DFT results

compound	space group	case	theory	remark	result
In₂Ga₃AlP₆	P3m1, no. 156	-	DFT-r2SCAN	doubtful	c-axis κ_lat at 300 K 24.79 W m-1 K-1
CuNiSb	P4/nmm	on the lattice of RhNiSb	DFT-HSE06	-	calculated band-gap energy 0.00 eV
Sn₅GeSi₄	Imm2, no. 44	-	DFT-HSE06	-	reciprocal of the direction-averaged inverse hole effective mass 0.114 m₀
Sc₃AuGa₂AlGe₂	Amm2, no. 38	-	DFT-HSE06	-	N(E) within ~0.2 eV of E_F 0.326 states/eV per atom
Ba2SrAu3O6	C2/m	-	SevenNet-0 (machine-learned potential)	-	compression modulus 49 GPa
K₃ClBr₂	P-3m1, no. 164	at p = 0.5 GPa	DD-RSH-CAM	-	calculated band-gap energy 8.04 eV
Ca₂Cl₃F	Pmn2₁, no. 31	-	PET-MAD-S 1.6 (machine-learned potential)	-	compression modulus 30 GPa
MgHfPdIn	F-43m	-	DFT-PBEsol	-	ΔH_f -0.38 eV atom⁻¹
Mg₂AuGaSe₄	I-42m, no. 121	-	r²SCAN+D3(BJ)	-	calculated min. direct gap 1.412 eV
Cd₅SeTe₄	R3m, no. 160	-	Stillinger-Weber (force field)	-	elastic stiffness coefficient c44 19.68 GPa; ν_H 0.292; longitudinal acoustic velocity (polycrystalline average) 3.539 km/s; isotropic aggregate V_S 1.917 km/s; Debye temperature Θ_D from the average sound velocity 199.3 K
Ge₃SiO₈	Immm, no. 71	lattice fixed to that of Sn₃SiO₈	r²SCAN+rVV10	-	calculated band-gap energy 0.54 eV
YScInGa	F-43m, no. 216	-	r²SCAN+D3(BJ)	-	ΔH_f -0.59 eV atom⁻¹